DFT results

The Vac$_{\mathrm{F}}$[0] defect (next to 1 Sc and 1 Sn) in ScSnF$_5$ (No. 15) (supercell of 28 atoms) was studied in DFT (LDA), where its calculated width of the largest electronic gap close to E$_F$ equals 2.487 eV and its calculated occupied-unoccupied gap equals 0.450 eV.

a (100)-oriented MgPtIn surface (No. 107) (13.9 Å thick) was studied in mBEEF, where its work function equals 4.06 eV.

Within hybrid DFT (HSE06), the Te$_{\mathrm{Se}}$[0] defect (site 2 of 2) in Cd$_4$Se$_3$Te (No. 115) (32-atom cell, μ$_i$ = μ$_i$(pure element)) is found to have a formation energy E$_f$ of 0.42 eV.

Within DFT-PBEsol, Mo$_2$WMn$_6$Si$_3$ (No. 12) is found to have a polycrystalline P-wave velocity of 7.042 km/s, a transverse elastic wave velocity in the polycrystal of 3.792 km/s and a θ$_D$ from elastic constants of 554.0 K.

Within DFT (r2SCAN), the (001) surface of LaRhGe2 (Cmcm) (6.5 Å film) is found to have a density of states within about 0.2 eV of the Fermi energy of 0.510 states/eV per atom.

Fe$_8$Ir (No. 139) was studied in N12, where its net spin moment equals 2.25 μ_B/atom.

Within PBEsol+DMFT, Rh3In (P63/mmc) is found to have a maximum PM-phase persistent d-shell moment of 0.086 Bohr magnetons, a largest instantaneous d-electron local moment of 1.250 Bohr magnetons and an effective mass enhancement of 1.212.

The Vac$_{\mathrm{Zr}}$[0] defect (site 1 of 2) in Zr$_4$InC$_2$Se (No. 187) (supercell of 32 atoms) was studied in DFT-PBEsol, where its density of states within about 0.4 eV of the Fermi energy equals 0.330 states/eV per atom.

a (101)-oriented LaPd$_4$In$_2$ surface (No. 139) (8.7 Å thick) was studied in optB88-vdW, where its calculated energy gap equals 0.00 eV.

A neutral Te interstitial in Hf3PTe3 (P21/m) (28-atom cell) was studied in hybrid DFT (HSE06), where its density of states within about 0.4 eV of the Fermi energy equals 0.279 states/eV per atom.

Within hybrid DFT (HSE06), the O$_{\mathrm{Cl}}$ defect (2-fold site) in MgTl$_2$Cl$_4$ (No. 12) (x_O = 12.5%) is found to have a calculated width of the largest electronic gap close to E$_F$ of 2.458 eV, a calculated occupied-unoccupied gap of 2.458 eV, a net spin magnetic moment per cell of 1 Bohr magnetons and a largest local spin magnetic moment μ$_{spin}$ of 0.854 Bohr magnetons.

a (10$\bar{1}$0)-oriented Ca$_3$PdIn$_3$Sn$_2$ surface (No. 189) (6.5 Å thick) was studied in HSE03, where its calculated energy gap equals 0.00 eV.